Calculated properties

rev-vdW-DF2 predicts that SiH₂I₂ on Si-terminated NiSi₂(111) with 15.6 Ni atoms per nm² preadsorbed (slab cell with a surface area of 1.15 nm²) (remark: this method missed its lab check on clean surfaces; an adsorbed state may be short-lived; it may split as it lands; it binds differently on the clean surface) has an adsorption energy penalty vs. the clean surface (positive = weaker binding) of -2.10 eV.